Calculated properties

| crystal | symmetry | method | result |
|---|---|---|---|
| ScY2AlN4 | I-4 | GGA-PBEsol | elastic stiffness constant C<sub>13</sub> 130.4 GPa; elastic stiffness constant C<sub>33</sub> 146.9 GPa; elastic stiffness constant C<sub>44</sub> 68.71 GPa; Poisson's ratio ν<sub>H</sub> in the Hill approximation 0.381; v<sub>L</sub> (polycrystal) 6.636 km s⁻¹; v<sub>t</sub> (polycrystal) 2.911 km s⁻¹ |
| K<sub>3</sub>PSe<sub>3</sub>S | #8 | GGA-PBEsol | CBM effective mass 1.03 mₑ |